DFT results

When Rh(acac)(cod) adsorbed on Rh(111) precovered with 5.1 H per nm² (1.57 nm² cell, acac: acetylacetonate, cod: 1,5-cyclooctadiene) is calculated with r²SCAN+rVV10//rev-vdW-DF2 (remark: the same calculation in rev-vdW-DF2 missed its lab check on clean surfaces; the slab's lower magnetic state isn't used), the adsorption energy E_ads (negative = bound) is -3.30 eV and the E_ads − E_ads(clean surface), positive if weaker is 0.08 eV.

We ran LAK on r²SCAN geometries on an O atom (bonded to 3 In and 1 Zn; 3.23 Å from the defect) at an O vacancy (charge +2; the missing O was bonded to 3 In; nearest metals In at 2.2 Å, In at 2.9 Å, In at 3.0 Å, Zn at 3.1 Å and Ga at 3.6 Å) in amorphous mixed oxide of indium, gallium and zinc in the atomic proportions 2:1:2 (remark: such values missed their lab check; a learned potential made the glass) and found that its ¹⁷O quadrupolar coupling constant C_Q is -1.94 MHz.